1. orthorhombic Tl2H2I3Br (Fmm2, No. 42): HSE06 largest H–ligand distance in the first coordination shell 1.901 Å